Computed values

According to rSCAN, the (10-10) surface of h-MgO in P63/mmc (9.1 Å film) has a conduction band minimum below the vacuum level of 2.04 eV. As measured, MgO (Fm-3m) has an electron affinity of 1.2 eV.

At the r2SCAN+D3(BJ) level, a nanosheet of BiSbSeTe2 in P2_1/m (layer count 2) shows a conduction band minimum below the vacuum level of 4.42 eV.

At the PBEsol level, the (010) surface of Sn2Sb2Te5 in Cm (6.2 Å thick film) shows a conduction band minimum below the vacuum level of 3.76 eV.

According to PBEsol, the (010) surface of SnS in Pnma (4.0 Å thick film) has a conduction band minimum below the vacuum level of 3.98 eV. Experimentally, SnS (Pnma) has an electron affinity of 3.65 eV (single crystal, 300 K, XPS and IPES).